Computed values

- reaction Rh(hfac)(CO)2* → Rh(CO)2* + hfac* on Rh(111) precovered with 7.6 O per nm², 1.57 nm² cell, hfac: hexafluoroacetylacetonate: harmonic transition-state theory on rev-vdW-DF2 (remark: this method missed its lab check on clean surfaces' barriers; the layer has a lower arrangement that the search missed; the barrier may be too high, as the path starts above the reactants' lowest state; the layer rearranges into a higher form than its reference, and a lower one may exist; the search may have missed a lower arrangement of the layer; may be too fast, as any rise to the separated fragments isn't counted) log10 of the reactive sticking probability at 300 °C, assuming no blocking by the layer -11.9
- the reaction HCOOH* → CHOH* + O* on Ir(111) precovered with 2.5 Me-amd per nm², 1.61 nm² cell, Me-amd: N,N'-dimethylacetamidinate: harmonic transition-state theory on optB88-vdW//rev-vdW-DF2 (remark: the same calculation in rev-vdW-DF2 missed its lab check on clean surfaces' barriers; any barrier to entering the layer is left out) log10 of the reactive sticking probability at 300 °C, assuming no blocking by the layer -5.4
- the reaction CH3CH(CH3)OH* → CH3CH(CH2)OH* + H* on Ru(0001) precovered with 5.9 CH3 per nm², 1.02 nm² cell: harmonic transition-state theory on optB88-vdW//rev-vdW-DF2 (remark: the same calculation in rev-vdW-DF2 missed its lab check on clean surfaces' barriers; any barrier to entering the layer is left out; may be too fast, as any rise to the separated fragments isn't counted) log10 of the reactive sticking probability at 300 °C, assuming no blocking by the layer -5.1
- loss of one H atom from adsorbed (CH3)3CNH2 to the Mo(110) surface, leaving (CH3)3CNH* and H*, at an iodine precoverage of 5.3 atoms per nm², slab cell with a surface area of 1.12 nm²: harmonic transition-state theory on rev-vdW-DF2 (remark: this method missed its lab check on clean surfaces' barriers; the layer rearranges into a higher form than its reference, and a lower one may exist; any barrier to entering the layer is left out; may be too fast, as any rise to the separated fragments isn't counted) log10 of the reactive sticking probability at 300 °C, assuming no blocking by the layer -6.1
- bond cleavage in SiH2I2* forming SiH2I* + I* on Si-terminated tetragonal WSi2(112) after preadsorption of 5.6 I atoms nm⁻², slab cell with a surface area of 1.24 nm²: harmonic transition-state theory on optB88-vdW//rev-vdW-DF2 (remark: the same calculation in rev-vdW-DF2 missed its lab check on clean surfaces' barriers; the layer has a lower arrangement that the search missed; the surface itself rearranges; the layer rearranges into a higher form than its reference, and a lower one may exist; may include a further rebuilding of the surface) log10 of the reactive sticking probability at 300 °C, assuming no blocking by the layer -16.4
- Si2H6* → SiH3SiH2* + H* on the Si-terminated NiSi2(111) surface with 5.2 CH2CHCH2/nm² preadsorbed, slab cell with a surface area of 1.15 nm²: harmonic transition-state theory on rev-vdW-DF2 (remark: this method missed its lab check on clean surfaces' barriers; the layer has a lower arrangement that the search missed; the surface itself rearranges; counts from the reactant's rearranged layer; the search may have missed a lower arrangement of the layer) log10 of the reactive sticking probability at 300 °C, assuming no blocking by the layer -12.8
- splitting of Si3H8* into SiH3SiH2* and SiH3* on the silicon-terminated (10-12) face of TaSi2 already carrying 7.9 adsorbed bromine atoms per square nanometer, slab cell with a surface area of 1.53 nm²: harmonic transition-state theory on r2SCAN+rVV10//rev-vdW-DF2 (remark: the same calculation in rev-vdW-DF2 missed its lab check on clean surfaces' barriers; the layer has a lower arrangement that the search missed; the surface itself rearranges; the layer rearranges into a higher form than its reference, and a lower one may exist; may include a further rebuilding of the surface; only an estimate, as no saddle converged) log10 of the reactive sticking probability at 300 °C, assuming no blocking by the layer -27.8
- reaction Co(tmeda)Cl2* → Co(CH3N(CH2)CH2CH2N(CH3)CH3)Cl2* + H* on Co/Si-terminated CoSi(100) precovered with 3.8 I per nm², 1.56 nm² cell, tmeda: tetramethylethylenediamine: harmonic transition-state theory on optB88-vdW//rev-vdW-DF2 (remark: the same calculation in rev-vdW-DF2 missed its lab check on clean surfaces' barriers; the search may have missed a lower arrangement of the layer; any barrier to entering the layer is left out; may be too fast, as any rise to the separated fragments isn't counted) log10 of the reactive sticking probability at 300 °C, assuming no blocking by the layer 0.0
- the reaction RuF5* → RuF4* + F* on Ru/Si-terminated CsCl-type RuSi(110) precovered with 7.2 CH3 per nm², 0.97 nm² cell: harmonic transition-state theory on optB88-vdW//rev-vdW-DF2 (remark: the same calculation in rev-vdW-DF2 missed its lab check on clean surfaces' barriers; the saddle has no imaginary mode on a rigid slab; the surface itself rearranges; the layer rearranges into a higher form than its reference, and a lower one may exist; the saddle is mainly another motion than the bond's breaking; may be too fast, as any rise to the separated fragments isn't counted) log10 of the reactive sticking probability at 300 °C, assuming no blocking by the layer 0.0
- the reaction Cu(Me-amd)* → Cu(CH3NC(CH3)NCH2)* + H* on Al-terminated θ-CuAl2(001) precovered with 21.9 Cu per nm², 1.46 nm² cell, Me-amd: N,N'-dimethylacetamidinate: harmonic transition-state theory on rev-vdW-DF2 (remark: this method missed its lab check on clean surfaces' barriers; the layer has a lower arrangement that the search missed; the surface itself rearranges; counts from the reactant's rearranged layer; the top may be too high, as its layer is in a higher form than the reactant's; the layer is metastable; may be too fast, as any rise to the separated fragments isn't counted) log10 of the reaction probability per incident gas molecule at 300 °C 0.0
- Si2Cl6* → 2 SiCl3* on Br-precovered, Si-terminated Mo3Si(110) (5.9 Br nm⁻²), slab cell with a surface area of 1.35 nm²: harmonic transition-state theory on RPBE//rev-vdW-DF2 (remark: the layer rearranges into a higher form than its reference, and a lower one may exist; a lower path may have been missed; may be too fast, as any rise to the separated fragments isn't counted; further bonds break past the saddle) log10 of the reactive sticking probability at 300 °C, assuming no blocking by the layer -42.1
- the reaction SiH3N(CH3)2* → N(CH3)2* + SiH3* on Si-terminated tetragonal MoSi2(112) precovered with 14.5 F per nm², 1.24 nm² cell: harmonic transition-state theory on r2SCAN+rVV10//rev-vdW-DF2 (remark: the same calculation in rev-vdW-DF2 missed its lab check on clean surfaces' barriers; the layer has a lower arrangement that the search missed; the barrier may be too high, as the path starts above the reactants' lowest state; the surface itself rearranges; the layer rearranges into a higher form than its reference, and a lower one may exist; may include a further rebuilding of the surface; may be too fast, as any rise to the separated fragments isn't counted) log10 of the reactive sticking probability at 300 °C, assuming no blocking by the layer -25.4